DFT results

## WCu [P4/mmm], on the lattice of WIr
PBEsol results
resistivity from phonons at 300 K (in the basal plane): 18.35 μΩ cm
resistivity from phonons at 300 K (along c): 35.15 μΩ cm
electron-phonon coupling constant λ: 0.898
electrons' mean free path at 300 K: 4.561 nm

## Ti₂Ge [P4/nmm]
r2SCAN results
resistivity from phonons at 300 K (in the basal plane): 31.60 μΩ cm
resistivity from phonons at 300 K (along c): 106.6 μΩ cm
electron-phonon coupling constant λ: 0.483
electrons' mean free path at 300 K: 3.260 nm

## Ti₃Ni₃GeSi₂ [P6̄2m], on the lattice of Ti3Pd3GeSi2
PBEsol results
remark: doubtful
resistivity from phonons at 300 K (in the basal plane): 261.0 μΩ cm
resistivity from phonons at 300 K (along c): 121.9 μΩ cm
electron-phonon coupling constant λ: 0.510
electrons' mean free path at 300 K: 1.732 nm

## IrCuAl₂ [P6₃mc]
r2SCAN results
resistivity from phonons at 300 K (in the basal plane): 12.30 μΩ cm
resistivity from phonons at 300 K (along c): 18.92 μΩ cm
electron-phonon coupling constant λ: 0.433
electrons' mean free path at 300 K: 8.537 nm

## Mg₃VRh₄ [R3̄m]
r2SCAN results
resistivity from phonons at 300 K (in the basal plane): 16.00 μΩ cm
resistivity from phonons at 300 K (along c): 21.94 μΩ cm
electron-phonon coupling constant λ: 0.215
electrons' mean free path at 300 K: 9.311 nm

## TaMo₆ [R3̄m]
r2SCAN results
resistivity from phonons at 300 K (in the basal plane): 6.329 μΩ cm
resistivity from phonons at 300 K (along c): 5.827 μΩ cm
electron-phonon coupling constant λ: 0.293
electrons' mean free path at 300 K: 15.59 nm

## ordered V₂Ge₀.₅Si₀.₅N [P6̄m2]
r2SCAN results
resistivity from phonons at 300 K (in the basal plane): 48.74 μΩ cm
resistivity from phonons at 300 K (along c): 75.54 μΩ cm
electron-phonon coupling constant λ: 1.129
electrons' mean free path at 300 K: 1.773 nm

## HfS [P6₃/mmc]
r2SCAN results
remark: doubtful: two programs disagree under PBEsol
resistivity from phonons at 300 K (in the basal plane): 31.40 μΩ cm
electron-phonon coupling constant λ: 0.485